Crystal & Space group & System & Functional & Substitution energy [eV] \\
\hline
Ca-Cu-Sn compound CaCuSn & Pnma & In$_{Sn}$ defect, 1/8 substitution & r²SCAN & 0.4 \\